{"compound": "Na2Mg2AsSb", "space_group": "P4mm", "method": "optPBE-vdW", "elastic Debye temperature [K]": 271.0}
{"compound": "V5Zn", "space_group": "Cmmm", "method": "DFT-PBEsol", "elastic Debye temperature [K]": 404.2}
{"compound": "MgZn2In2O6", "space_group": "R3m", "method": "DFT-PBEsol", "elastic Debye temperature [K]": 407.2}
{"compound": "CaCd2ZnTe4", "space_group": "I-4", "method": "DFT-PBEsol", "elastic Debye temperature [K]": 137.6}
{"compound": "Rb2AuCl", "space_group": "R-3m", "method": "DFT-PBEsol", "elastic Debye temperature [K]": 119.6}
{"compound": "Ta2VCrCo2", "space_group": "C2/m", "method": "DFT-HSE06", "elastic Debye temperature [K]": 420.3}
{"compound": "CsCaSbBr6", "space_group": "P312", "method": "DFT (LDA)", "elastic Debye temperature [K]": 88.18}
{"compound": "dialuminum tritelluride", "space_group": "Imm2", "method": "DFT-r2SCAN", "elastic Debye temperature [K]": 200.7}
{"compound": "InAlBSb3", "space_group": "Cm", "method": "PET-MAD-S 1.6 (machine-learned potential)", "elastic Debye temperature [K]": 276.5}
{"compound": "Ir2CuNiAl4", "space_group": "C222", "method": "DFT-HSE06", "elastic Debye temperature [K]": 454.4}
{"compound": "Ta2VCo2Ru", "space_group": "C2/m", "method": "DFT-HSE06", "elastic Debye temperature [K]": 407.0}
{"compound": "La3CoSb", "space_group": "Pm-3m", "method": "DFT-PBEsol", "elastic Debye temperature [K]": 196.6}
{"compound": "InRh2Si", "space_group": "P4/mmm", "method": "DFT-PBEsol", "elastic Debye temperature [K]": 333.1}
{"compound": "CdPbAs2", "space_group": "P-4m2", "method": "DFT-PBEsol", "elastic Debye temperature [K]": 176.4}
{"compound": "Ni4AgSb", "space_group": "C2/m", "method": "DFT-PBEsol", "elastic Debye temperature [K]": 306.4}
{"compound": "Mg4ZnHgO6", "space_group": "C2/m", "method": "DFT-PBEsol", "elastic Debye temperature [K]": 513.6}